- dehydrated a-SiO2 (strained, exposed Si sites, 1.4 free OH nm⁻²), C atom (in C3H7O; bonded to H, O and 2 C) of reacted iPrOH (split into C3H7O (on Si) and H (on O)), coverage = 0.69/nm2: r2SCAN ΔSCF on r2SCAN+rVV10 geometries (remark: not checked against measurements; one small patch, and a learned potential made the glass; the surface is metastable, as it has a lower form; other products may be lower) core-level C 1s binding-energy shift (relative to C bonded to H, O and 2 C in gaseous iPrOH) 0.30 eV, initial-state part of the C 1s shift (relative to C bonded to H, O and 2 C in gaseous iPrOH) 1.15 eV, final-state (screening) part of the C 1s shift (relative to C bonded to H, O and 2 C in gaseous iPrOH) -0.85 eV
- Ru(0001)-(2×2) with 0.25 ML of O in hcp sites, C atom (bonded to 3 H and Si; one of 3 alike) of intact adsorbed trimethyl(pyrrolidino)silane, coverage = 0.99/nm2: PBEsol ΔSCF on r2SCAN+rVV10 geometries (remark: not checked against measurements; the hole is probably overscreened in this small cell; a charge-transfer final state, so the main line may lie higher) core-level C 1s binding-energy shift (relative to C bonded to 3 H and Si in gaseous SiMe3(NC4H8), after adding the adsorbate-free surface's work function) 0.38 eV